Compound; Symmetry; System; Functional; Remark; Mobility of electrons in the photodiode [cm²/(V s)]; Mobility of holes in the photodiode [cm²/(V s)]
calcium tin nitride CaSnN₂; R-3m; wavelength: 355, thickness: 2000, diameter: 50, bias: 3, gap: HSE06, bands: semilocal, electron mobility: 240, hole mobility: 23, shift: 0.3; a device simulation on DFT inputs; with an input set by hand; 240.0; 23.0
barium magnesium bismuth hydride BaMgBiH; P4/nmm; wavelength: 980, thickness: 1000, diameter: 20, bias: 1, gap: HSE06, bands: hse06; AMSET (on HSE06's bands); -; 52.2; 68.0
rhombohedral Al4C3; R-3m; wavelength: 355, thickness: 2000, diameter: 50, bias: 3, gap: HSE06, bands: semilocal; AMSET (on r²SCAN's bands); -; 403.7; 33.2
zirconium tantalum nitride ZrTaN₃; R-3; wavelength: 355, thickness: 2000, diameter: 80, bias: 5, gap: HSE06, bands: semilocal; AMSET (on r²SCAN's bands); -; 125.9; 57.8
RbMgAsO₄; P2₁/m; -; AMSET (on r²SCAN's bands); -; 18.6; 0.8
gallium aluminum nitride GaAlN₂; P3m1; -; AMSET (on r²SCAN's bands); -; 1073.1; 62.0
BiSbSe₃; Pnma; -; AMSET (on HSE06's bands); -; 47.5; 7.9
pyrochlore lanthanum stannate; -; wavelength: 193, thickness: 2000, diameter: 50, bias: 3, gap: HSE06, bands: semilocal; AMSET (on r²SCAN's bands); -; 83.7; 7.4
ThSb2O7; Imma; wavelength: 248, thickness: 2000, diameter: 80, bias: 5, gap: HSE06, bands: semilocal; AMSET (on r²SCAN's bands); -; 42.7; 1.9
Sr3Ca6Sn2GeS12; Pmm2; -; AMSET (on r²SCAN's bands); -; 54.2; 55.3
MgIn₂Te₂Se₂; C2; wavelength: 430, thickness: 400, diameter: 20, bias: 0.8, gap: HSE06, bands: semilocal; AMSET (on r²SCAN's bands); -; 210.7; 53.8
InTeSe; P21/c; -; AMSET (on HSE06's bands); -; 138.0; 52.8